Calculated properties

Crystal & Symmetry & Theory & Cell volume per atom [A^3/atom] \\
\hline
trigonal BaSbBiO₆ & P312 & MS-PBEl & 17.2 \\